First-principles data

crystal	space group	method	remark	result
AlGa2Zr2	P4/mbm, No. 127	r2SCAN	-	Ga–Ga nearest-neighbor distance 2.43 Å; shortest Ga–Al bond length 2.64 Å; shortest Zr–Ga bond length 2.75 Å
Cs2MnO4Rb	Imm2, No. 44	r2SCAN+U	-	local magnetic moment on Mn 1.56 μ_B
Ir2Ru3V3	Pmmm, No. 47	r2SCAN	metallic, and in good metals electrons carry most of the heat	Pugh's ratio B/G 2.53; P-wave velocity VP 5.90 km/s; speed of sound (transverse waves) 3.00 km/s; average sound velocity 3.36 km/s; Debye characteristic temperature 419 K; κ_min 1.2 W/(m K)
Y3Ni4Zn2	Amm2	r2SCAN	-	Fermi-level density of states 0.70 per eV per atom
Cs3S8Sm3Zr	R-3m, No. 166	r2SCAN+rVV10	-	magnitude of e²qQ/h at the Zr site 4.74 MHz; highest ν_NQR(Zr) 1.42 MHz
stannous carbonate	Pnma, No. 62	r2SCAN+rVV10	-	mean Sn Bader volume 22.3 Å3; mean C Bader volume 3.1 Å3; mean O Bader volume 14.3 Å3
silver hexaselenohypodiphosphate	P212121, No. 19	r2SCAN	-	bulk modulus K 34 GPa
Ta2RhPd6	C2/m	r2SCAN	-	mean Ta Bader volume 12.9 Å3; mean Rh Bader volume 15.5 Å3; mean Pd Bader volume 15.9 Å3
GaNi9Ta2	P4/mmm, No. 123	r2SCAN	-	Fermi-level density of states 0.56 per eV per atom
Cs2RbCd2Cl7	I4/mmm	r2SCAN+rVV10	-	CBM effective mass 0.48 m_e
Ag2Br6InNa	R3, No. 146	r2SCAN+rVV10 shifted to the HSE06 gap	-	theoretical absorption onset energy minus bandgap 0.60 eV; energy at which direct absorption first reaches 10 per micrometre 3.82 eV; α at 589 nm (direct transitions only) 0.00 per μm; ideal solar cell efficiency for a 0.5 μm thick absorber with direct absorption only 4.8 %
K3O6Sb2Sc	P-3m1, No. 164	r2SCAN	-	theoretical Eg (direct) 3.40 eV; theoretical band gap with SOC 3.04 eV
CoGaSe8V3	R3m, No. 160	r2SCAN	-	elastic tensor component C11 126 GPa; elastic tensor component C12 36.0 GPa; elastic tensor component C13 25.9 GPa; elastic tensor component C33 119 GPa; elastic tensor component C44 29.7 GPa; elastic tensor component C14 8.3 GPa
Zn(HSeO3)2·2H2O	P21/c	r2SCAN+rVV10	-	zinc electric field gradient (Vzz) 1.88 ×10²¹ V/m²; electric field gradient asymmetry η at the zinc nucleus 0.62; magnitude of e²qQ/h at the Zn site 5.54 MHz; highest ν_NQR(Zn) 1.56 MHz; selenium electric field gradient (Vzz) -37.0 ×10²¹ V/m²; electric field gradient asymmetry η at the selenium nucleus 0.35
K3Hg2Cl7	I4/mmm	r2SCAN+rVV10	-	E_f -1.54 eV/atom
Si3PH9	P21/c	r2SCAN+rVV10	-	Pugh's ratio B/G 1.56; P-wave velocity VP 3.27 km/s; speed of sound (transverse waves) 1.92 km/s; average sound velocity 2.13 km/s; Debye characteristic temperature 266 K; κ_min 0.70 W/(m K)